DFT results

According to r²SCAN, Au₃BiO₆ [C2/m] has a field gradient Vzz (Bi) of -28.3 ×10²¹ V/m², a field gradient's asymmetry (Bi) of 0.71, a quadrupole coupling size (Bi) of 288 MHz and a highest NQR line (Bi) of 46.1 MHz.
At the r2SCAN+rVV10 level, C₁₀H₆CdN₁₂ [I4₁/amd] shows a field gradient Vzz (Cd) of 9.60 ×10²¹ V/m² and a field gradient's asymmetry (Cd) of 0.00.
At the r2SCAN+rVV10 level, TaTlOBr₄ [C2] shows a field gradient Vzz (Tl) of -2.98 ×10²¹ V/m², a field gradient's asymmetry (Tl) of 0.21, a field gradient Vzz (Ta) of -61.7 ×10²¹ V/m², a field gradient's asymmetry (Ta) of 0.06, a quadrupole coupling size (Ta) of 4733 MHz and a highest NQR line (Ta) of 1014 MHz.
According to r2SCAN+rVV10, C₁₄H₁₂MnN₂O₄S [P-1] has a field gradient Vzz (Mn) of -3.63 ×10²¹ V/m², a field gradient's asymmetry (Mn) of 0.06, a quadrupole coupling size (Mn) of 29.0 MHz, a highest NQR line (Mn) of 8.68 MHz, a field gradient Vzz (S) of -27.7 ×10²¹ V/m² and a field gradient's asymmetry (S) of 0.59.
According to r2SCAN+rVV10, Ag₃Ba₂Sb₅ [C2/c] has a field gradient Vzz (Ba) of -1.68 ×10²¹ V/m², a field gradient's asymmetry (Ba) of 0.17, a quadrupole coupling size (Ba) of 9.58 MHz and a highest NQR line (Ba) of 4.81 MHz.
According to r²SCAN, SrAg2MnS4 [I-42m] has a field gradient Vzz (Mn) of -0.52 ×10²¹ V/m², a field gradient's asymmetry (Mn) of 0.01, a quadrupole coupling size (Mn) of 4.12 MHz, a highest NQR line (Mn) of 1.24 MHz, a field gradient Vzz (S) of 8.16 ×10²¹ V/m² and a field gradient's asymmetry (S) of 0.98.
At the r2SCAN+U level, Fe₂Ca₃Si₃O₁₂ garnet shows a field gradient Vzz (Si) of -1.57 ×10²¹ V/m², a field gradient's asymmetry (Si) of 0.00, a field gradient Vzz (O) of 6.49 ×10²¹ V/m², a field gradient's asymmetry (O) of 0.45, a quadrupole coupling size (O) of 4.02 MHz and a highest NQR line (O) of 1.16 MHz.
According to r²SCAN, Pd₁₄CrGe [P4/mmm] has a field gradient Vzz (Cr) of 1.09 ×10²¹ V/m², a field gradient's asymmetry (Cr) of 0.00, a quadrupole coupling size (Cr) of 3.97 MHz, a highest NQR line (Cr) of 1.99 MHz, a field gradient Vzz (Ge) of -2.16 ×10²¹ V/m² and a field gradient's asymmetry (Ge) of 0.00.
At the r²SCAN level, Ir₂KAs₂ [I4/mmm] shows a field gradient Vzz (K) of -1.22 ×10²¹ V/m², a field gradient's asymmetry (K) of 0.00, a quadrupole coupling size (K) of 1.77 MHz, a highest NQR line (K) of 0.887 MHz, a field gradient Vzz (As) of -7.03 ×10²¹ V/m² and a field gradient's asymmetry (As) of 0.00.
At the r²SCAN level, BaCuMgSe3 [Cmcm] shows a field gradient Vzz (Ba) of -1.35 ×10²¹ V/m², a field gradient's asymmetry (Ba) of 0.29, a quadrupole coupling size (Ba) of 7.70 MHz, a highest NQR line (Ba) of 3.90 MHz, a field gradient Vzz (Cu) of 1.50 ×10²¹ V/m² and a field gradient's asymmetry (Cu) of 0.88.
According to r²SCAN, Li₂V₂O₁₁P₂ [P2₁2₁2] has a field gradient Vzz (Li) of -0.23 ×10²¹ V/m², a field gradient's asymmetry (Li) of 0.05, a quadrupole coupling size (Li) of 0.221 MHz, a highest NQR line (Li) of 0.110 MHz, a field gradient Vzz (V) of -3.18 ×10²¹ V/m² and a field gradient's asymmetry (V) of 0.79.
According to r²SCAN, MgAl₂(AsO₄)₂(OH)₂·8H₂O [P-1] has a field gradient Vzz (Mg) of 0.42 ×10²¹ V/m², a field gradient's asymmetry (Mg) of 0.61, a quadrupole coupling size (Mg) of 2.04 MHz, a highest NQR line (Mg) of 0.575 MHz, a field gradient Vzz (As) of -2.57 ×10²¹ V/m² and a field gradient's asymmetry (As) of 0.24.
According to r2SCAN+rVV10, Sr₈P₅Cl [I-4] has a field gradient Vzz (Cl) of 0.33 ×10²¹ V/m², a field gradient's asymmetry (Cl) of 0.00, a quadrupole coupling size (Cl) of 0.661 MHz and a highest NQR line (Cl) of 0.331 MHz.
At the r²SCAN level, GaZn₄Cu₇ [P-1] shows a field gradient Vzz (Ga) of 1.91 ×10²¹ V/m², a field gradient's asymmetry (Ga) of 0.05, a quadrupole coupling size (Ga) of 7.91 MHz and a highest NQR line (Ga) of 3.96 MHz.
At the r²SCAN level, FeNb₂Ta [I4/mmm] shows a field gradient Vzz (Ta) of 5.66 ×10²¹ V/m², a field gradient's asymmetry (Ta) of 0.00, a quadrupole coupling size (Ta) of 434 MHz, a highest NQR line (Ta) of 93.0 MHz, a field gradient Vzz (Fe) of -3.88 ×10²¹ V/m² and a field gradient's asymmetry (Fe) of 0.00.
At the r2SCAN+U level, FeZnMg₁₄O₁₆ [P4/mmm] shows a field gradient Vzz (Zn) of -0.38 ×10²¹ V/m², a field gradient's asymmetry (Zn) of 0.00, a quadrupole coupling size (Zn) of 1.12 MHz, a highest NQR line (Zn) of 0.335 MHz, a field gradient Vzz (Fe) of 18.9 ×10²¹ V/m² and a field gradient's asymmetry (Fe) of 0.00.
At the r²SCAN level, Zn₄Au₄Ca₃ [Immm] shows a field gradient Vzz (Zn) of -2.99 ×10²¹ V/m², a field gradient's asymmetry (Zn) of 0.52, a quadrupole coupling size (Zn) of 8.81 MHz and a highest NQR line (Zn) of 2.52 MHz.
At the r2SCAN+U level, CrAg₂NaCl₆ [P2₁/c] shows a field gradient Vzz (Cr) of 0.99 ×10²¹ V/m², a field gradient's asymmetry (Cr) of 0.62, a quadrupole coupling size (Cr) of 3.59 MHz and a highest NQR line (Cr) of 1.91 MHz.
According to r²SCAN, Sc8RhZn2 [C2/m] has a field gradient Vzz (Rh) of -8.92 ×10²¹ V/m², a field gradient's asymmetry (Rh) of 0.36, a field gradient Vzz (Zn) of -3.97 ×10²¹ V/m², a field gradient's asymmetry (Zn) of 0.37, a quadrupole coupling size (Zn) of 11.7 MHz and a highest NQR line (Zn) of 3.42 MHz.
According to r2SCAN+rVV10, C₂₈H₂₈N₂O₈ [P-1] has a field gradient Vzz (N) of -10.3 ×10²¹ V/m², a field gradient's asymmetry (N) of 0.33, a quadrupole coupling size (N) of 5.10 MHz and a highest NQR line (N) of 4.24 MHz.
According to r2SCAN+rVV10, PaRb₂CsCl₈ [P2/m] has a field gradient Vzz (Cs) of -13.8 ×10²¹ V/m², a field gradient's asymmetry (Cs) of 0.43, a quadrupole coupling size (Cs) of 1.15 MHz, a highest NQR line (Cs) of 0.241 MHz, a field gradient Vzz (Rb) of 5.33 ×10²¹ V/m² and a field gradient's asymmetry (Rb) of 0.55.
According to r2SCAN+rVV10, RaSeS₂ [P-42₁m] has a field gradient Vzz (Ra) of -2.31 ×10²¹ V/m², a field gradient's asymmetry (Ra) of 0.00, a field gradient Vzz (Se) of -59.8 ×10²¹ V/m², a field gradient's asymmetry (Se) of 0.41, a field gradient Vzz (S) of 24.4 ×10²¹ V/m² and a field gradient's asymmetry (S) of 0.16.
According to r2SCAN+rVV10, In₆MgCl₈ [R-3] has a field gradient Vzz (Mg) of 0.049 ×10²¹ V/m², a field gradient's asymmetry (Mg) of 0.00, a quadrupole coupling size (Mg) of 0.235 MHz, a highest NQR line (Mg) of 0.071 MHz, a field gradient Vzz (In) of -6.60 ×10²¹ V/m² and a field gradient's asymmetry (In) of 0.39.
At the r2SCAN+rVV10 level, Al₂TlKBr₈ [R-3] shows a field gradient Vzz (K) of 0.016 ×10²¹ V/m², a field gradient's asymmetry (K) of 0.00, a quadrupole coupling size (K) of 0.024 MHz, a highest NQR line (K) of 0.012 MHz, a field gradient Vzz (Tl) of -6.11 ×10²¹ V/m² and a field gradient's asymmetry (Tl) of 0.00.